Computed values

| Compound | Symmetry | Case | Functional | Remark | Result |
|---|---|---|---|---|---|
| tetragonal NbPd3(001)/orthorhombic CoB(210) interface | - | - | r2SCAN+rVV10 | - | separation work 4.98 J m⁻²; minimum interfacial distance 2.07 Å; contact potential difference -0.582 eV |
| cubic NaCl(100)/tetragonal Ag2ZnSnS4(110) interface, fit 2 | - | - | r2SCAN+rVV10 | - | separation work 0.212 J m⁻²; minimum interfacial distance 2.62 Å; interface dipole -1.00 eV |
| InGa3O6 | P-1 | - | G₀W₀@r2SCAN | - | computed E_g,dir − E_g (G0W0, no excitonic effects) 0.04 eV |
| tetragonal Zr3Te(100)/monoclinic Ba2ZnO3(001) interface | - | - | r2SCAN+rVV10 | - | minimum interfacial distance 2.02 Å; interface dipole 2.10 eV |
| WSe2 on ZrS3 | - | - | HSE06 with r2SCAN's spin-orbit shift | - | computed energy gap of ZrS3 2.01 eV; computed energy gap of WSe2 1.72 eV |
| hexagonal Re(0001)/hexagonal CaAgP(10-10) interface | - | - | r2SCAN+rVV10 | this method failed a lab check: work of separation | separation work 2.87 J m⁻² |
| F-43m GaAs(100) on Fm-3m HoN(100) | - | - | r2SCAN+rVV10 with HSE06 band edges | 4f levels left out | valence band offset of GaAs with respect to HoN 0.916 eV; conduction band offset of GaAs with respect to HoN 1.39 eV |
| cubic ZrIr3(100)/hexagonal AlB2(10-12) interface | - | - | r2SCAN+rVV10 | - | separation work 5.34 J m⁻²; minimum interfacial distance 2.04 Å; contact potential difference 0.112 eV |
| cubic Pt(100)/orthorhombic TiP2S6(100) interface, fit 2 | - | - | r2SCAN+rVV10 | - | minimum interfacial distance 2.18 Å; interface dipole 0.450 eV |
| cubic Ca3SnO(110)/cubic LaAlO3(110) interface | - | - | r2SCAN+rVV10 | - | separation work 0.841 J m⁻²; minimum interfacial distance 2.27 Å; interface dipole -0.619 eV |
| F-43m GaSb(110) on P42/nmc ZrO2(100) | - | - | r2SCAN+rVV10 | - | separation work 0.787 J m⁻²; minimum interfacial distance 1.82 Å; interface dipole 1.42 eV |
| monolayer Bi2Te2Se stacked on monolayer MoSe2 | - | - | r2SCAN+rVV10 | - | binding energy per unit area 15.3 meV/Å²; vertical distance between the layers 3.60 Å; interface dipole -0.0148 eV |
| NaOCN | Cm | no spin | r2SCAN | - | crystallographic density D_x 1.96 g/cc; cohesive energy 5.12 eV per atom |
| Ge/GaAs0.75P0.125Sb0.125 heterojunction, strained to Ge (110) | - | - | HSE06 + spin-orbit coupling | this method failed a lab check: barrier for electrons | conduction band offset of GaAs0.75P0.125Sb0.125 with respect to Ge 0.0519 eV |
| cubic Dy2O3(110)/cubic PbS(100) interface | - | - | r2SCAN+rVV10 | - | separation work 0.808 J m⁻²; minimum interfacial distance 2.31 Å; interface dipole -1.22 eV |
| cubic ThTe(110)/cubic AlP(110) interface | - | - | r2SCAN+rVV10 | this method failed a lab check: work of separation | separation work 1.51 J m⁻² |
| monolayer SnSe stacked on monolayer PtSeS | - | - | HSE06 with r2SCAN's spin-orbit shift | unreliable, as it has next to no gap | computed energy gap of PtSeS 2.11 eV; computed energy gap of SnSe 1.51 eV |
| YCoC | P42/mmc | - | r2SCAN | - | work of adhesion at the interface with Al(111) calculated with the r2SCAN functional 2.49 J m⁻²; r2SCAN wetting ratio with Al(111) 1.318 |
| cubic Ag(111)/monoclinic Ca3V2O8(11-2) | - | - | r2SCAN+rVV10 with HSE06 band edges | this method failed a lab check: a barrier's change between two metals on one substrate | n-SBH 1.04 eV; p-SBH 3.96 eV |
| TaW | Cmmm, No. 65 | - | r2SCAN | - | net magnetization 0.00 μ_B/atom |
| double perovskite Ba2YSbO6 | - | - | r2SCAN | - | bulk modulus B_0 144 GPa |
| cubic ZnAl2O4(100) with a cubic Li3NbO4(100) overlayer | - | - | r2SCAN+rVV10 with HSE06 band edges | - | valence band offset of Li3NbO4 with respect to ZnAl2O4 0.790 eV; conduction band offset of Li3NbO4 with respect to ZnAl2O4 0.234 eV |
| YSc3O6 | Ia-3, No. 206 | - | DD-r2SCANH with spin-orbit coupling | - | lowest direct band-to-band transition energy minus band gap in DD-r2SCANH 0.06 eV |
| monolayer MoxW1−xTe2 (x = 0.25) stacked on monolayer MoS2 | - | - | r2SCAN+rVV10 with HSE06 band edges | - | conduction band offset of Mo0.25W0.75Te2 with respect to MoS2 0.501 eV |